grain boundary diffusion of Ag along the Σ5 (210)[001] symmetric tilt grain boundary in fcc Cu by RPBE (remark: the same calculation in r2SCAN missed its lab check) -> energy of the substitutional Ag above the most stable state of Ag there 0.00 eV, energy of the pair of substitutional Ag and a vacancy on Cu sites above the most stable state of Ag there 0.08 eV, energy of the Ag interstitial or interstitialcy above the most stable state of Ag there 0.22 eV
Sn(HPO$_4$)(OH)$_2$²⁻ (aq), trigonal pyramidal, singlet, ligand bound by 1 phosphoryl O, protonated at phosphoryl O; ligand, in any protonation state: phosphate by B3LYP-D4/C-PCM with no outer waters -> bond length from Sn to the ligand's phosphoryl O 2.189 Å, shortest bond length from Sn to hydroxide 2.094 Å, longest bond length from Sn to hydroxide 2.159 Å
Zn and Hf co-doped wurtzite AlN (8.33% and 8.33% of cation sites, respectively), fully relaxed Al$_{40}$Zn$_4$Hf$_4$N$_{48}$ supercell, one special quasi-random structure by r2SCAN+rVV10 -> mean Born effective charge of N (perpendicular to c) -2.59 e, mean Born effective charge of N (along c) -2.79 e
single Sn adatom on H-terminated Si(111) (one H per surface Si atom), non-reacted adsorption configuration by r2SCAN+rVV10 (remark: this method missed its lab check) -> binding energy against the free atom (positive if bound) 0.80 eV